amorphous oxide of Ga and Zn in the atomic ratio 1:1, Zn atom (bonded to 4 O; 2.90 Å from the defect) at interstitial H (charge -1; as H on metal; nearest metals Zn at 1.7 Å, Ga at 1.8 Å, Zn at 2.6 Å, Ga at 2.7 Å and Zn at 2.7 Å) by r²SCAN (remark: not checked against measurements; a learned potential made the glass; usually not the lowest form at this charge; without the cell's charged background, about 0.2 eV higher per unit of positive charge; with the core hole its sign may differ) → initial-state Zn 1s binding energy relative to the average for zinc in the defect-free film -0.24 eV, initial-state Zn 1s core-level binding energy shift relative to the same atom in the defect-free structure -0.30 eV